First-principles data

compound	method	net change in energy since the start [eV]
Si: silicon with 2 P added and 3 Si removed, in charge state +1, structure 413ea1	PBEsol	-0.41